DFT results

formula	symmetry	case	functional	remark	result
CoPTe	#198	(001)-oriented surface, d_slab = 11.5 Å	DFT-LDA	doubtful: the gap is so narrow that the bands may be crossed or inverted	computed band gap 0.1 eV
Mg2La3Cd	#38	-	PET-OMat-S (machine-learned potential)	-	elastic Debye temperature 170.4 K